DFT results

r²SCAN run on BaBeSi₂O₆ (P1, no. 1) finished: volumetric mass density = 4.12 g/cm3, energy above the convex hull of competing phases = 50 meV atom⁻¹, E_coh = 6.34 eV/atom
r²SCAN run on RuReO4 (C2/m) finished: volumetric mass density = 9.14 g/cm3, E_coh = 5.64 eV/atom, D(EF) = 0.241 per eV per atom
r2SCAN+rVV10 run on CoMnS2 (P-4m2) finished: volumetric mass density = 3.82 g/cm3, energy above the convex hull of competing phases = 24 meV atom⁻¹, E_coh = 4.43 eV/atom, D(EF) = 0.04 per eV per atom
r²SCAN run on HfCu₂P₂ (P3̄m1, no. 164) finished: volumetric mass density = 8.03 g/cm3, E_coh = 4.90 eV/atom, D(EF) = 0.10 per eV per atom
r²SCAN run on Tl₅Mo₆Te₈ (Pm, no. 6), no spin finished: volumetric mass density = 7.33 g/cm3, E_coh = 3.59 eV/atom, D(EF) = 0.179 per eV per atom
r2SCAN+rVV10 run on magnesium dibromide (MgBr₂) (Ibam, no. 72), no spin finished: volumetric mass density = 3.22 g/cm3, E_coh = 3.17 eV/atom [measured: MgBr2 (P-3m1): density = 3.72 g/cm³ (given as specific gravity), cohesive energy = 3.12 eV per atom (heats of formation)]
r2SCAN+U run on Ni2Mn3O6 (C2) finished: volumetric mass density = 5.40 g/cm3, energy above the convex hull of competing phases = 51 meV atom⁻¹
r2SCAN+U run on AgMoF₈ (P4/n, no. 85) finished: volumetric mass density = 4.50 g/cm3, energy above the convex hull of competing phases = 113 meV atom⁻¹